r2SCAN predicts that an O atom (bonded to 2 In and 2 Zn; 3.44 Å from the defect) at an O vacancy with one H 4.1 Å away (charge -1; as H on metal; the missing O was bonded to 2 In and 2 Zn; the metals nearest to the vacant site are Zn at 1.6 Å, In at 1.8 Å, In at 2.5 Å, In at 3.1 Å and Zn at 3.3 Å) in amorphous In-Zn oxide (In:Zn = 1:1) (remark: not checked against measurements; a learned potential made the glass; metals trap two of the electrons, and in HSE06 such forms are almost never as stable as charge +1; without the cell's charged background, about 0.2 eV higher per unit of positive charge; with the core hole its sign may differ) has an initial-state O 1s binding-energy shift (relative to its element's mean in the defect-free film) of -0.16 eV and an initial-state O 1s binding-energy shift (relative to the same atom without the defect) of 0.13 eV. r2SCAN predicts that an O atom (bonded to 1 In and 2 Ga; 2.73 Å from the defect) at an O vacancy (charge +2; the missing O was bonded to 2 In and 2 Ga; nearest metals Ga at 2.3 Å, Ga at 2.3 Å, In at 2.4 Å, In at 2.4 Å and In at 3.6 Å) in a-InGaO (In:Ga = 2:1) (remark: not checked against measurements; a learned potential made the glass; without the cell's charged background, about 0.2 eV higher per unit of positive charge; with the core hole its sign may differ) has an initial-state O 1s binding-energy shift (relative to its element's mean in the defect-free film) of 0.40 eV and an initial-state O 1s binding-energy shift (relative to the same atom without the defect) of 0.14 eV. r2SCAN gives an O atom (bonded to 3 In and 1 Ga; to 2 In and 1 Ga without the defect; 3.05 Å from the defect) at an O vacancy with one H 3.4 Å away (charge -1; as H on metal; the missing O was bonded to 3 In and 1 Ga; the metals nearest to the vacant site are In at 1.5 Å, In at 2.0 Å, Ga at 2.2 Å, In at 3.3 Å and Ga at 3.6 Å) in a-InGaO (In:Ga = 1:1) (remark: not checked against measurements; a learned potential made the glass; metals trap two of the electrons, and in HSE06 such forms are almost never as stable as charge +1; without the cell's charged background, about 0.2 eV higher per unit of positive charge; with the core hole its sign may differ) an initial-state O 1s binding-energy shift (relative to its element's mean in the defect-free film) of 0.35 eV and an initial-state O 1s binding-energy shift (relative to the same atom without the defect) of 0.38 eV. r2SCAN gives an O atom (bonded to 3 In and 1 Zn; 3.99 Å from the defect) at interstitial H (charge -1; as a hydroxyl; nearest metals Zn at 2.4 Å, In at 2.8 Å, In at 2.9 Å, In at 3.0 Å and In at 3.1 Å) in a-InZnO (In:Zn = 2:1) (remark: not checked against measurements; a learned potential made the glass; metals trap two of the electrons, and in HSE06 such forms are almost never as stable as charge +1; without the cell's charged background, about 0.2 eV higher per unit of positive charge; with the core hole its sign may differ) an initial-state O 1s binding-energy shift (relative to its element's mean in the defect-free film) of 0.48 eV and an initial-state O 1s binding-energy shift (relative to the same atom without the defect) of -0.28 eV. r2SCAN gives an O atom (bonded to 1 In, 1 Ga and 2 Zn; 3.20 Å from the defect) at an O vacancy holding one H (charge -1; as H on metal; the missing O was bonded to 2 In, 1 Ga and 1 Zn; nearest metals Zn at 2.0 Å, In at 2.2 Å, In at 2.3 Å, Ga at 2.5 Å and Ga at 3.3 Å) in a-In–Ga–Zn–O with cation ratio In:Ga:Zn = 4:1:1 (remark: not checked against measurements; a learned potential made the glass; it may ionize in a larger cell; metals trap two of the electrons, and in HSE06 such forms are almost never as stable as charge +1; without the cell's charged background, about 0.2 eV higher per unit of positive charge; with the core hole its sign may differ) an initial-state O 1s binding-energy shift (relative to its element's mean in the defect-free film) of -0.02 eV and an initial-state O 1s binding-energy shift (relative to the same atom without the defect) of -0.15 eV. r2SCAN gives an O atom (bonded to 3 In; 2.82 Å from the defect) at interstitial H (charge -1; as a hydroxyl; nearest metals In at 2.5 Å, In at 2.6 Å, In at 2.8 Å, In at 2.8 Å and In at 3.0 Å) in In2O3 in the amorphous phase (remark: not checked against measurements; a learned potential made the glass; it may ionize in a larger cell; metals trap two of the electrons, and in HSE06 such forms are almost never as stable as charge +1; includes a lasting rearrangement of the glass; without the cell's charged background, about 0.2 eV higher per unit of positive charge; with the core hole its sign may differ) an initial-state O 1s binding-energy shift (relative to its element's mean in the defect-free film) of -0.19 eV and an initial-state O 1s binding-energy shift (relative to the same atom without the defect) of 0.04 eV. r2SCAN gives an O atom (bonded to 1 In, 1 Ga and 2 Zn; 2.56 Å from the defect) at an O vacancy with one H 2.9 Å away (charge -1; as H on metal; the missing O was bonded to 1 Ga and 2 Zn; the metals nearest to the vacant site are Ga at 1.5 Å, Zn at 1.7 Å, Zn at 1.8 Å, Zn at 2.7 Å and Ga at 3.3 Å) in amorphous In-Ga-Zn oxide (In:Ga:Zn = 1:3:6) (remark: not checked against measurements; a learned potential made the glass; metals trap two of the electrons, and in HSE06 such forms are almost never as stable as charge +1; without the cell's charged background, about 0.2 eV higher per unit of positive charge; with the core hole its sign may differ) an initial-state O 1s binding-energy shift (relative to its element's mean in the defect-free film) of 0.16 eV and an initial-state O 1s binding-energy shift (relative to the same atom without the defect) of -0.40 eV. r2SCAN predicts that an O atom (neighbours Zn at 1.89 Å (which has 4 O), Zn at 1.90 Å (4 O), In at 2.19 Å (5 O); 3.12 Å from the defect) at an O vacancy (charge 0; the missing O was bonded to 2 In and 2 Zn; nearest metals Zn at 1.5 Å, Zn at 1.6 Å, In at 2.3 Å, In at 2.6 Å and Zn at 2.9 Å) in a-InZnO (In:Zn = 1:2) (remark: not checked against measurements; a learned potential made the glass; with the core hole its sign may differ) has an initial-state O 1s binding-energy shift (relative to its element's mean in the defect-free film) of 0.07 eV and an initial-state O 1s binding-energy shift (relative to the same atom without the defect) of -0.34 eV. r2SCAN predicts that an O atom (bonded to 3 Ga; 3.61 Å from the defect) at interstitial H (charge -1; as a hydroxyl; nearest metals Ga at 2.4 Å, Ga at 2.4 Å, Ga at 2.5 Å, Ga at 3.0 Å and Ga at 3.2 Å) in Ga2O3 in the amorphous phase (remark: not checked against measurements; a learned potential made the glass; metals trap two of the electrons; without the cell's charged background, about 0.2 eV higher per unit of positive charge; with the core hole its sign may differ) has an initial-state O 1s binding-energy shift (relative to its element's mean in the defect-free film) of 0.30 eV and an initial-state O 1s binding-energy shift (relative to the same atom without the defect) of -0.20 eV. r2SCAN gives an O atom (bonded to 3 In and 1 Zn; 3.08 Å from the defect) at an O vacancy with one H 4.0 Å away (charge +1; as H on metal; the missing O was bonded to 1 In and 2 Zn; the metals nearest to the vacant site are Zn at 1.8 Å, In at 2.2 Å, Zn at 2.3 Å, In at 2.8 Å and Ga at 3.1 Å) in amorphous InGaZnO4 (cooled at 270 K/ps) (remark: not checked against measurements; a learned potential made the glass; includes a lasting rearrangement of the glass; without the cell's charged background, about 0.2 eV higher per unit of positive charge; with the core hole its sign may differ) an initial-state O 1s binding-energy shift (relative to its element's mean in the defect-free film) of 0.57 eV and an initial-state O 1s binding-energy shift (relative to the same atom without the defect) of 0.35 eV. r2SCAN predicts that an O atom (bonded to 2 In and 1 Ga; 2.06 Å from the defect) at an O vacancy with one H 2.0 Å away (charge -1; as H on metal; the missing O was bonded to 3 In and 1 Ga; the metals nearest to the vacant site are Ga at 1.8 Å, In at 1.8 Å, In at 2.2 Å, In at 2.4 Å and Ga at 3.8 Å) in a-In–Ga–Zn–O with cation ratio In:Ga:Zn = 3:2:1 (remark: not checked against measurements; a learned potential made the glass; it may ionize in a larger cell; metals trap two of the electrons, and in HSE06 such forms are almost never as stable as charge +1; without the cell's charged background, about 0.2 eV higher per unit of positive charge; with the core hole its sign may differ) has an initial-state O 1s binding-energy shift (relative to its element's mean in the defect-free film) of 0.44 eV and an initial-state O 1s binding-energy shift (relative to the same atom without the defect) of 0.32 eV. r2SCAN gives an O atom (bonded to 2 Ga and 1 Zn; 2.67 Å from the defect) at interstitial H (charge -1; as a hydroxyl; nearest metals Ga at 2.4 Å, Ga at 2.6 Å, Zn at 2.6 Å, Zn at 2.8 Å and Zn at 3.0 Å) in a-GaZnO (Ga:Zn = 1:2) (remark: not checked against measurements; a learned potential made the glass; metals trap two of the electrons, and in HSE06 such forms are almost never as stable as charge +1; without the cell's charged background, about 0.2 eV higher per unit of positive charge; with the core hole its sign may differ) an initial-state O 1s binding-energy shift (relative to its element's mean in the defect-free film) of -0.36 eV and an initial-state O 1s binding-energy shift (relative to the same atom without the defect) of -0.50 eV.